formula & space group & method & result \\
\hline
ordered BaZr0.5Ti0.5S3 & P2_1/c & r2SCAN, of the electrons alone, at long wavelengths & birefringence 0.027; refractive index 3.368 \\
Ca2InN (calcium indium nitride) & Cmcm & linear response in PBEsol & electron-phonon coupling λ 0.70 \\